DFT results

HSE06 run on Pb3SiO5 [P1] finished: calculated direct band gap = 3.58 eV
r²SCAN run on TaV2ReB8 [P6/mmm] finished: magnetic moment per atom = 0.0 μ_B/atom